Calculated properties

| formula | symmetry | system | functional | remark | result |
|---|---|---|---|---|---|
| Au4Cu2Pd3Sn3 | P3m1 | - | r²SCAN | - | density of states within about 0.4 eV of the Fermi level 0.468 states/eV per atom |
| NbNi9Al2 | P4/mmm | under uniaxial strain of -0.75% in the [100] direction | optB88-vdW | doubtful | density of states within about 0.4 eV of the Fermi level 0.528 states/eV per atom |
| Co3NiSi8 | Pmmm | - | r²SCAN | - | density of states within about 0.4 eV of the Fermi level 0.255 states/eV per atom |
| TaRuO4 | P2_1/c | - | PBE | doubtful | density of states within about 0.4 eV of the Fermi level 0.491 states/eV per atom; spin polarisation near the Fermi level -59.08 % |